Computed values

HSE06-D3(BJ)//r2SCAN+rVV10 predicts that the reaction Pd* + 2 Cl* + H2(g) → Pd vacancy + PdHCl(g) + HCl(g) at a top Pd atom (originally bonded to 4 Cl) on α-PdCl2(110) (1.55 nm² cell) (remark: r2SCAN+rVV10 missed its lab check on which materials etch) has an energy of the overall reaction per atom removed of 5.52 eV. r2SCAN+rVV10 gives the reaction Co* + 2 Cl* + 2 N2H4(g) → CoCl2(N2H4)2(g) at the added Co atom (originally bonded to 4 Cl) on (10$\bar{1}$4) CoCl$_{2}$ with one additional CoCl$_{2}$ unit (A = 1.49 nm² per surface cell) (remark: not checked against measurements; another spin state is close in energy) an energy of the overall reaction per atom removed of -1.26 eV. HSE06-D3(BJ)//r2SCAN+rVV10 gives the reaction Sn* + 4 F* + 2 Si(CH3)3(OCH3)(g) → Sn vacancy + SnF2(OCH3)2(g) + 2 SiF(CH3)3(g) at a top Sn atom (originally bonded to 6 F) on (001) SnF$_{4}$ (A = 1.65 nm² per surface cell) (remark: r2SCAN+rVV10 missed its lab check on which materials etch) an energy of the overall reaction per atom removed of 3.46 eV. r2SCAN+rVV10 gives the reaction In* + 3 F* + 2 CH3CN(g) → In vacancy + InF3(CH3CN)2(g) at a top In atom (originally bonded to 6 F) on (01$\bar{1}$2) InF$_{3}$ (A = 1.17 nm² per surface cell) (remark: not checked against measurements) an energy of the overall reaction per atom removed of 3.23 eV. RPBE//r2SCAN+rVV10 predicts that the reaction Mg* + 2 F* + NMe3(g) → Mg vacancy + MgF2(NMe3)(g) at a top Mg atom (originally bonded to 5 F) on MgF2(110) (1.58 nm² cell) (remark: not checked against measurements) has an energy of the overall reaction per atom removed of 3.38 eV. rev-vdW-DF2//r2SCAN+rVV10 gives the etch reaction Ni(s) + 2 HCl(g) + 2 pyridine(g) → NiCl2(py)2(g) + H2(g) (py = pyridine) of bulk Ni crystal (space group Fm-3m) (remark: only r2SCAN+rVV10 has a lab check's verdict; a structure isn't fully relaxed; another spin state is close in energy) an energy of the overall reaction per atom removed of -0.77 eV. rev-vdW-DF2//r2SCAN+rVV10 gives the reaction Al* + 3 F* + 2 Hacnac(g) → Al vacancy + AlF(acnac)2(g) + 2 HF(g) (acnac = 4-iminopent-2-en-2-olate) at a top Al atom (originally bonded to 5 F) on 5-coordinate surface site on α-AlF$_{3}$(01$\bar{1}$2) (A = 1.92 nm² per surface cell) (remark: r2SCAN+rVV10 missed its lab check on which materials etch) an energy of the overall reaction per atom removed of 4.07 eV. RPBE//r2SCAN+rVV10 predicts that the reaction Hf* + 4 F* + CO(g) → Hf vacancy + HfF4(CO)(g) at a top Hf atom (originally bonded to 6 F; already out on the surface, 6.3 Å from its lattice site) on fluorinated monoclinic HfO2(-111), with 18.3 F per nm² (in a rebuilt form of the surface, 1.31 nm² cell) (remark: not checked against measurements; the surface has many rebuilt forms, and lower ones may exist; the surface is metastable, as it has a lower form) has an energy of the overall reaction per atom removed of 0.79 eV. r2SCAN+rVV10 predicts that the etch reaction ScF3(s) + CH3COOH(g) → ScF2(CH3COO)(g) + HF(g) of bulk ScF3 (space group Pm-3m) has an energy of the overall reaction per atom removed of 3.29 eV. r2SCAN+rVV10 predicts that the reaction Hf* + 4 F* + 2 THF(g) → Hf vacancy + HfF4(THF)2(g) at a top Hf atom (originally bonded to 6 F) on (100) HfF$_{4}$ (A = 1.52 nm² per surface cell) (remark: not checked against measurements) has an energy of the overall reaction per atom removed of 1.57 eV. r2SCAN+rVV10 predicts that the reaction Ba* + 2 F* + 2 HCl(g) → Ba vacancy + BaCl2(g) + 2 HF(g) at a top Ba atom (originally bonded to 7 F) on (111) BaF$_{2}$ (A = 1.48 nm² per surface cell) (remark: this method missed its lab check on which materials etch) has an energy of the overall reaction per atom removed of 5.50 eV. HSE06-D3(BJ)//r2SCAN+rVV10 predicts that the reaction Ga* + 3 F* + 2 PEt3(g) → Ga vacancy + GaF3(PEt3)2(g) at a top Ga atom (originally bonded to 5 F) on GaF$_{3}$(01$\bar{1}$2), fivefold site (A = 2.01 nm² per surface cell) (remark: not checked against measurements) has an energy of the overall reaction per atom removed of 1.57 eV. HSE06-D3(BJ)//r2SCAN+rVV10 gives the reaction Al* + 3 F* + iPrOH(g) → Al vacancy + AlF2(OiPr)(g) + HF(g) at a top Al atom (originally bonded to 3 F and 3 O) on fluorinated alpha-Al$_{2}$O$_{3}$(0001), 10.2 F/nm² (reconstructed surface, 1.37 nm² cell) (remark: r2SCAN+rVV10 missed its lab check on which materials etch; the surface has many rebuilt forms, and lower ones may exist) an energy of the overall reaction per atom removed of 4.99 eV. RPBE//r2SCAN+rVV10 predicts that the etch reaction CdF2(s) + HNMe2(g) → CdF(NMe2)(g) + HF(g) of bulk CdF$_{2}$ crystal (space group Fm-3m) (remark: only r2SCAN+rVV10 has a lab check's verdict) has an energy of the overall reaction per atom removed of 2.14 eV. RPBE//r2SCAN+rVV10 predicts that the etch reaction CuCl2(s) + 2 CNCH3(g) → CuCl2(CNCH3)2(g) of bulk CuCl2 (space group C2/m) (remark: only r2SCAN+rVV10 has a lab check's verdict) has an energy of the overall reaction per atom removed of -0.94 eV. ωB97M-V//r2SCAN+rVV10 predicts that the reaction Sc* + 3 CH3OH(g) → Sc vacancy holding 3 H + Sc(OCH3)3(g) at a top Sc atom (originally bonded to 5 O) on clean (111) surface of bixbyite Sc$_{2}$O$_{3}$ (A = 1.67 nm² per surface cell) (remark: r2SCAN+rVV10 missed its lab check on which materials etch) has an energy of the overall reaction per atom removed of 1.50 eV. r2SCAN+rVV10 predicts that the reaction Mg* + 2 F* + HCl(g) → Mg vacancy + MgFCl(g) + HF(g) at a top Mg atom (originally bonded to 3 O and 3 F) on fluorinated MgO(111), with 13.1 F per nm² (A = 1.22 nm² per surface cell) (remark: this method missed its lab check on which materials etch) has an energy of the overall reaction per atom removed of 6.94 eV. HSE06-D3(BJ)//r2SCAN+rVV10 predicts that the etch reaction SrF2(s) + 2 Hacnac(g) → Sr(acnac)2(g) + 2 HF(g) (acnac = 4-iminopent-2-en-2-olate) of bulk SrF$_{2}$ crystal (space group Fm-3m) (remark: only r2SCAN+rVV10 has a lab check's verdict) has an energy of the overall reaction per atom removed of 4.42 eV. ωB97M-V//r2SCAN+rVV10 predicts that the reaction Zn* + 2 F* + 2 Htfac(g) → Zn vacancy + Zn(tfac)2(g) + 2 HF(g) (tfac = trifluoroacetylacetonate) at a top Zn atom (originally bonded to 5 F) on (110) ZnF$_{2}$ (A = 1.65 nm² per surface cell) (remark: r2SCAN+rVV10 missed its lab check on which materials etch) has an energy of the overall reaction per atom removed of 2.62 eV. rev-vdW-DF2//r2SCAN+rVV10 predicts that the reaction Ni* + 2 F* + 2 PMe3(g) → Ni vacancy + NiF2(PMe3)2(g) at a top Ni atom (originally bonded to 5 F) on (110) NiF$_{2}$ (A = 1.20 nm² per surface cell) (remark: not checked against measurements; its electronic state is in doubt) has an energy of the overall reaction per atom removed of 0.84 eV. r2SCAN+rVV10 gives the reaction La* + 3 Cl* + 2 CH3COOH(g) → La vacancy + LaCl(CH3COO)2(g) + 2 HCl(g) at a top La atom (originally bonded to 8 Cl) on (10$\bar{1}$0) LaCl$_{3}$ (A = 1.96 nm² per surface cell) (remark: this method missed its lab check on which materials etch) an energy of the overall reaction per atom removed of 4.49 eV. r2SCAN+rVV10 predicts that the etch reaction CuCl(s) + C2H6(g) → Cu(C2H5)(g) + HCl(g) of bulk CuCl (space group F-43m) has an energy of the overall reaction per atom removed of 4.08 eV. ωB97M-V//r2SCAN+rVV10 predicts that the reaction Hf* + 4 F* + HI(g) → Hf vacancy + HfF3I(g) + HF(g) at a top Hf atom (originally bonded to 6 F) on amorphous HfOF2 (1.39 nm² cell) (remark: r2SCAN+rVV10 missed its lab check on which materials etch; one site of one small amorphous model) has an energy of the overall reaction per atom removed of 3.38 eV. RPBE//r2SCAN+rVV10 predicts that the reaction Fe* + 2 Cl* + CH4(g) → Fe vacancy + FeCl(CH3)(g) + HCl(g) at a top Fe atom (originally bonded to 5 Cl) on (10$\bar{1}$4) FeCl$_{2}$ (A = 1.50 nm² per surface cell) (remark: r2SCAN+rVV10 missed its lab check on which materials etch; includes a rearrangement of the surface; its electronic state is in doubt; the vacancy's form may be peculiar to r2SCAN+rVV10) has an energy of the overall reaction per atom removed of 2.13 eV.